r²SCAN+rVV10 gives trigonal Cl6NaSnTb [P-31c] an energy separation ΔE to the next valence band of 0.52 eV.

r²SCAN predicts that orthorhombic OSe2Y2 [Pnma] has an energy separation ΔE to the next valence band of 0.12 eV.

r²SCAN predicts that Ga3AlN4 [P-43m] has an energy separation ΔE to the next valence band of 0.00 eV.

r²SCAN+rVV10 gives cubic Cl6Cs2KLu [Fm-3m] an energy separation ΔE to the next valence band of 0.00 eV.

r²SCAN+rVV10 gives monoclinic Ag2Cl6K2Sr [C2/m] an energy separation ΔE to the next valence band of 0.09 eV.

r²SCAN+rVV10 predicts that monoclinic C6H3N3O9 [P21] has an energy separation ΔE to the next valence band of 0.08 eV.

r²SCAN predicts that cubic AsF6Fr2Rb [Fm-3m] has an energy separation ΔE to the next valence band of 2.77 eV.

r²SCAN+rVV10 gives C2H5N11O2 [P-1] an energy separation ΔE to the next valence band of 0.03 eV.

r²SCAN gives Na2TlRhO4 [P2/m] an energy separation ΔE to the next valence band of 0.41 eV.

r²SCAN+rVV10 gives C17H18O3S [P-1] an energy separation ΔE to the next valence band of 0.00 eV.

r²SCAN+rVV10 predicts that FrKH2 [R-3m] has an energy separation ΔE to the next valence band of 1.98 eV.

r²SCAN predicts that orthorhombic Nd2O4SeSi [Pbcm] has an energy separation ΔE to the next valence band of 0.00 eV.

r²SCAN+rVV10 predicts that monoclinic Cs3Er2S6Y [C2/m] has an energy separation ΔE to the next valence band of 0.00 eV.

r²SCAN+rVV10 gives SrCaS2 [R-3m] an energy separation ΔE to the next valence band of 0.00 eV.

r²SCAN predicts that Ag3In2(PO4)3 [C2/c] has an energy separation ΔE to the next valence band of 0.00 eV.

r²SCAN+rVV10 gives trigonal FrH3K2 [P-3m1] an energy separation ΔE to the next valence band of 1.31 eV.

r²SCAN gives α-lithium nitridovanadate an energy separation ΔE to the next valence band of 0.58 eV.

r²SCAN predicts that monoclinic Ge2Li4MgS7 [Cc] has an energy separation ΔE to the next valence band of 0.05 eV.

r²SCAN+rVV10 gives Fr3RbNa2Bi2 [P3m1] an energy separation ΔE to the next valence band of 0.00 eV.

r²SCAN+rVV10 predicts that triclinic C13H10ClNO3S [P-1] has an energy separation ΔE to the next valence band of 0.00 eV.

r²SCAN predicts that monoclinic Ba2O8Ti3 [C2/m] has an energy separation ΔE to the next valence band of 0.09 eV.

r²SCAN+rVV10 gives C6H10AuCl [P41] an energy separation ΔE to the next valence band of 0.25 eV.

r²SCAN predicts that MgP4 [P21/c] has an energy separation ΔE to the next valence band of 0.50 eV.

r²SCAN+rVV10 gives HgCdI4 [P-4m2] an energy separation ΔE to the next valence band of 0.00 eV.

r²SCAN+rVV10 predicts that tetragonal PaRbS2Se [P4/mmm] has an energy separation ΔE to the next valence band of 0.00 eV.

r²SCAN gives orthorhombic CuPbScSe3 [Cmcm] an energy separation ΔE to the next valence band of 0.10 eV.

r²SCAN gives antifluorite lithium sulfide an energy separation ΔE to the next valence band of 0.00 eV.

r²SCAN+rVV10 predicts that tetragonal Br2Cs2F2Pb [I4/mmm] has an energy separation ΔE to the next valence band of 0.80 eV.

r²SCAN+rVV10 predicts that triclinic Bi4P6Se18 [P-1] has an energy separation ΔE to the next valence band of 0.01 eV.

r²SCAN+rVV10 predicts that tetragonal Hg2S4Si [I-42m] has an energy separation ΔE to the next valence band of 0.30 eV.

r²SCAN+rVV10 predicts that trigonal Cl6MgNdTl [P-31c] has an energy separation ΔE to the next valence band of 0.43 eV.

r²SCAN predicts that monoclinic O7Tl2U2 [C2/m] has an energy separation ΔE to the next valence band of 0.55 eV.